Computed values

MnCo$_{2}$Ni$_{5}$ (Cmmm); DFT (PBEsol); net magnetic moment 1.14 μB/atom
MnFePt$_{2}$Ni$_{4}$ (Pmm2), (001) biaxial strain, ε = -1.6%; BEEF-vdW; net magnetic moment 1.22 μB/atom
NbCr$_{3}$C$_{4}$ (Pm$\bar{3}$m), (001) biaxial strain, ε = -2%; SCAN+rVV10; net magnetic moment 0.79 μB/atom
Fe<sub>2</sub>UGe<sub>2</sub> (I4/mmm); DFT (PBEsol) (remark: doubtful); net magnetic moment 0.17 μB/atom
Mn2Al2Si (P-3m1); SCAN; net magnetic moment 0.97 μB/atom
La4VP2Se (P2/m); AM05 (remark: not the ground state); net magnetic moment 0.49 μB/atom
Fe3Mn2Pt4Ag3 (P2/m); hybrid DFT (HSE06); net magnetic moment 1.07 μB/atom
Sc$_{2}$MnIr$_{3}$ (P$\bar{3}$m1); SCAN; net magnetic moment 0.73 μB/atom
Y$_{2}$Co$_{5}$P$_{2}$ (P4/mmm); PBEsol+SOC; net magnetic moment 0.06 μB/atom
IrCo$_{5}$ (P$\bar{6}$2m), +2.4% [1$\bar{1}$00]/[0001] shear strain; hybrid DFT (HSE06) (remark: doubtful: the cell isn't fully relaxed); net magnetic moment 1.80 μB/atom
CoPd7 (Fm-3m); hybrid DFT (HSE06) (remark: doubtful); net magnetic moment 0.61 μB/atom
Na$_{2}$AlNiO$_{4}$ (P2/m); r2SCAN0 (remark: not the ground state); net magnetic moment 0.00 μB/atom
fluorite neptunium dioxide; r2SCAN-L; net magnetic moment 1.00 μB/atom
Ni$_{4}$Sn (R$\bar{3}$m), lattice parameters set to Cu$_{4}$Sn values; DFT (r2SCAN); net magnetic moment 0.52 μB/atom
HfCoPdIn (P4/nmm); BEEF-vdW (remark: doubtful); net magnetic moment 0.18 μB/atom
NiGe$_{3}$S$_{4}$ (Pmmm); DFT (r2SCAN); net magnetic moment 0.21 μB/atom